Simulation summary

compound & symmetry & theory & remark & reciprocal of the direction-averaged inverse hole effective mass [m₀] \\
\hline
CsAlAsH & P3m1 & SCAN & doubtful & 1.063 \\